Calculated properties

| compound | system | functional | remark | result |
|---|---|---|---|---|
| amorphous In-Ga-Zn oxide (In:Ga:Zn = 5:1:6) | O atom (bonded to 3 In and 1 Zn; 2.66 Å from the defect) at an O vacancy with one H 3.2 Å away (charge -1; as H on metal; the missing O was bonded to 1 In, 1 Ga and 1 Zn; the metals nearest to the vacant site are In at 1.7 Å, In at 2.0 Å, In at 2.3 Å, Zn at 2.3 Å and Zn at 3.7 Å) | DFT-r2SCAN | not checked against measurements; a learned potential made the glass; the structure isn't a minimum in HSE06; metals trap two of the electrons, and in HSE06 such forms are almost never as stable as charge +1; without the cell's charged background, about 0.2 eV higher per unit of positive charge; with the core hole its sign may differ | initial-state O 1s core-level binding energy shift relative to the O average in the defect-free film 0.26 eV; O 1s binding energy shift without final-state effects, relative to the same atom in the absence of the defect 0.18 eV |
| interstitial O near the interfaces of the Hf₀.₅Zr₀.₅O₂/SiO₂ stack on Si(001) | 0.7 Å into the amorphous SiO2 from interface 2, the first interface of SiO2 with Hf0.5Zr0.5O2, bonded to 1 Hf + 2 Zr at charge 0, bonded to 1 Hf + 2 Si at charge -2 | HISS | one site in one model; one charge is only metastable; the defect moves or rebonds away from this site; its depth differs with its charge; the same calculation in HSE06 missed its lab check | defect level (0/-2) above E_V of silicon -1.13 eV |